DFT (LDA) predicts that monoclinic HfSnCl8 (space group P2) has a calculated smallest direct gap of 2.279 eV.